Calculated properties

Zr3S2Se4 (R3), +1% uniaxial strain along [0001] by PET-OMat-S+D3(BJ) (machine-learned potential) => total energy per atom referenced to zero strain 0.340 meV atom⁻¹, σ<sub>uniaxial</sub> (tensile > 0) 0.469 GPa